formation of cyclo[C(CH2CH3)CH2CH2CHCHCH]* and H* from cyclo[C(CH2CH3)CH2CH2CH2CHCH]* on the Ru(0001) facet | rev-vdW-DF2 | TS C···H distance (bond cleavage) 1.43 Å | rigid-slab imaginary frequency at the first-order saddle point, given as a positive number 705 1/cm | Bader charge on the adsorbate in the transition state (net) -0.29 e | change in forward activation energy on including zero-point energy -0.10 eV